Simulation summary

Task: estimate the rev-vdW-DF2 result for the band of the symmetric Si-Cl stretch of Cl bonded to Si (one mode per cell) at the reacting site after the step O-SiMe3* + SiCl4 → O-SiCl3* + SiMe3Cl (earlier: SiMe3(NMe2) binds at O-H and loses NMe2 as HNMe2) on alpha-cristobalite SiO2 (101) surface carrying 4.9 × 10¹⁴ single silanols/cm² (A_cell = 1.6 nm²) (remark: not checked against measurements; the product may have lower forms; less sure, as it couples to atoms that were held).
Answer: IR intensity per cell with the field normal to the surface 33 km/mol